Calculated properties

Calculations on V3As2 in #83 with rSCAN (remark: doubtful) yield a density of states within about 0.4 eV of the Fermi level of 0.613 states/eV per atom, a spin polarisation near the Fermi level of 10.38 % and a largest spin moment on one atom of 1.934 μB.